Calculations on Ca4AuAg2 [R-3m] with HSE12s yield a DOS near E$_F$ (about ±0.4 eV) of 0.594 states/eV per atom.
Calculations on a Ta dopant on a Nb site in Nb$_2$Pt$_9$Au [P4/mmm, no. 123] (1 in every 8 substituted) with optPBE-vdW yield a DOS near E$_F$ (about ±0.4 eV) of 0.517 states/eV per atom.
Calculations on a Zr dopant on a W site (site 1 of 3) in TaNbW$_4$Mo$_2$ [P$\bar{4}$m2, no. 115] (Zr doping level: 25%) with DFT-PBEsol yield a DOS near E$_F$ (about ±0.4 eV) of 0.719 states/eV per atom.
With hybrid DFT (HSE06), we obtain for TiSi$_2$ [C2/c, no. 15] a DOS near E$_F$ (about ±0.4 eV) of 0.216 states/eV per atom.
Calculations on CaY6Se8 [Fm-3m] with DFT-PBEsol yield a DOS near E$_F$ (about ±0.4 eV) of 0.271 states/eV per atom, a G$_H$ of 43.09 GPa, a polycrystalline Young's modulus (Hill) of 108.1 GPa, a c$_{11}$ of 182.6 GPa, a c$_{12}$ of 18.72 GPa and a c$_{44}$ of 27.18 GPa.
With HSE12s, we obtain for a Zn dopant on a Pt site in MoPt$_4$ [C2/m, no. 12] (1 in every 24 substituted) a DOS near E$_F$ (about ±0.4 eV) of 0.561 states/eV per atom.
Calculations on CaCo$_2$BP [I4mm, no. 107] with AM05 yield a DOS near E$_F$ (about ±0.4 eV) of 0.451 states/eV per atom.
Calculations on Ag substituting for Nb in NbS [P-3m1] (1 in 18) with DFT-PBEsol yield a DOS near E$_F$ (about ±0.4 eV) of 0.564 states/eV per atom.
Calculations on a neutral Sc antisite on the Pt site (14-fold site) in Mg$_2$Sc$_2$Pt$_3$ [R$\bar{3}$m, no. 166] (49 atoms/cell) with DFT (r2SCAN) yield a DOS near E$_F$ (about ±0.4 eV) of 0.484 states/eV per atom.
Calculations on a Zn dopant on a Pd site (next to 6 Ag, 4 Pd and 2 Sn) in Pd$_3$Ag$_2$Sn [P2/m, no. 10] (1 in every 12 substituted) with vdW-DF2 yield a DOS near E$_F$ (about ±0.4 eV) of 0.357 states/eV per atom.
With DFT (r2SCAN), we obtain for TaWAs$_2$ [Amm2, no. 38] a DOS near E$_F$ (about ±0.4 eV) of 0.533 states/eV per atom and a mixing enthalpy with respect to Cmcm WAs and Cmcm TaAs of 7.559 meV/atom.
With r2SCAN+rVV10+SOC, we obtain for substitutional Ta in hcp Y (1 in every 36 substituted) a DOS near E$_F$ (about ±0.4 eV) of 1.551 states/eV per atom.
Calculations on Hf substituting for Ta (site 1 of 2) in Ta4W5Mo [P4/mmm] (1 in 16) with SG4 yield a DOS near E$_F$ (about ±0.4 eV) of 0.636 states/eV per atom.
Calculations on HfSTe [P$\bar{3}$m1, no. 164] with rVV10 (remark: doubtful) yield a DOS near E$_F$ (about ±0.4 eV) of 0.281 states/eV per atom.
With DFT (LDA), we obtain for CaGa$_4$ [Fmmm, no. 69] a DOS near E$_F$ (about ±0.4 eV) of 0.234 states/eV per atom.
Calculations on Mg$_4$Au$_3$Ge [C2/m, no. 12] with DFT-PBEsol yield a DOS near E$_F$ (about ±0.4 eV) of 0.286 states/eV per atom.